Calculated properties

DFT-r2SCAN run on tetragonal CuIrSc2 (P4/mmm) finished: R(450 nm) = 36 %, R(550 nm) = 43 %, R(633 nm) = 47 %, R(650 nm) = 48 %
DFT-r2SCAN run on rhombohedral Ga4CuNi2Y (R-3m) finished: R(450 nm) = 45 %, R(550 nm) = 42 %, R(633 nm) = 48 %, R(650 nm) = 50 %
DFT-r2SCAN run on TiAl14 (P42/mnm) finished: R(450 nm) = 80 %, R(550 nm) = 79 %, R(633 nm) = 80 %, R(650 nm) = 80 %
DFT-r2SCAN run on tetragonal ZnScY2C (P4/mmm) finished: R(450 nm) = 48 %, R(550 nm) = 42 %, R(633 nm) = 38 %, R(650 nm) = 40 %
DFT-r2SCAN run on tetragonal Ga5RuMg (P4/mmm) finished: R(450 nm) = 50 %, R(550 nm) = 62 %, R(633 nm) = 62 %, R(650 nm) = 61 %
DFT-r2SCAN run on monoclinic CuRuLa4 (C2/c) finished: R(450 nm) = 47 %, R(550 nm) = 51 %, R(633 nm) = 50 %, R(650 nm) = 50 %
DFT-r2SCAN run on tetragonal Cu2TlS2 (I4/mmm) finished: R(450 nm) = 24 %, R(550 nm) = 34 %, R(633 nm) = 27 %, R(650 nm) = 25 %
DFT-r2SCAN run on orthorhombic Au10Cu2Ca (Fmmm) finished: R(450 nm) = 50 %, R(550 nm) = 59 %, R(633 nm) = 70 %, R(650 nm) = 73 %
r2SCAN+rVV10 run on orthorhombic InSrCs2Sb2 (Ibam) finished: R(450 nm) = 31 %, R(550 nm) = 31 %, R(633 nm) = 33 %, R(650 nm) = 33 %
DFT-r2SCAN run on monoclinic IrRhLa2 (P21/m) finished: R(450 nm) = 56 %, R(550 nm) = 59 %, R(633 nm) = 59 %, R(650 nm) = 59 %
DFT-r2SCAN run on cubic PtRhSi (F-43m) finished: R(450 nm) = 58 %, R(550 nm) = 60 %, R(633 nm) = 58 %, R(650 nm) = 57 %
DFT-r2SCAN run on Sc3AsSe2 (Immm) finished: R(450 nm) = 25 %, R(550 nm) = 19 %, R(633 nm) = 15 %, R(650 nm) = 15 %
DFT-r2SCAN run on tetragonal PbIn2La (P4/mmm) finished: R(450 nm) = 61 %, R(550 nm) = 71 %, R(633 nm) = 74 %, R(650 nm) = 73 %
r2SCAN+rVV10 run on rhombohedral AlPdCa2 (R3m) finished: R(450 nm) = 62 %, R(550 nm) = 62 %, R(633 nm) = 71 %, R(650 nm) = 72 %
DFT-r2SCAN run on LaNi3Au2 (P6/mmm) finished: R(450 nm) = 52 %, R(550 nm) = 57 %, R(633 nm) = 58 %, R(650 nm) = 58 %
DFT-r2SCAN run on Yb2MnS4 (Fd-3m) finished: R(450 nm) = 18 %, R(550 nm) = 12 %, R(633 nm) = 14 %, R(650 nm) = 14 %
DFT-r2SCAN run on Ca2Ag3ZnAl4 (P-4m2) finished: R(450 nm) = 51 %, R(550 nm) = 67 %, R(633 nm) = 66 %, R(650 nm) = 66 %
r2SCAN+rVV10 run on rhombohedral ScYTe2 (R-3m) finished: R(450 nm) = 17 %, R(550 nm) = 16 %, R(633 nm) = 42 %, R(650 nm) = 46 %
DFT-r2SCAN run on monoclinic GaPd5 (C2/m) finished: R(450 nm) = 57 %, R(550 nm) = 61 %, R(633 nm) = 64 %, R(650 nm) = 65 %
DFT-r2SCAN run on ε-Ti2N (P42/mnm) finished: R(450 nm) = 47 %, R(550 nm) = 51 %, R(633 nm) = 49 %, R(650 nm) = 49 %
DFT-r2SCAN run on tetragonal Ga3NiCa (I4mm) finished: R(450 nm) = 43 %, R(550 nm) = 60 %, R(633 nm) = 67 %, R(650 nm) = 68 %
DFT-r2SCAN run on trigonal Zn3Pt2Sc4 (P-3m1) finished: R(450 nm) = 39 %, R(550 nm) = 51 %, R(633 nm) = 64 %, R(650 nm) = 65 %
DFT-r2SCAN run on hexagonal AlTi5 (P-62m) finished: R(450 nm) = 57 %, R(550 nm) = 56 %, R(633 nm) = 59 %, R(650 nm) = 59 %
DFT-r2SCAN run on Y2Ru3Rh (R-3m) finished: R(450 nm) = 66 %, R(550 nm) = 69 %, R(633 nm) = 72 %, R(650 nm) = 72 %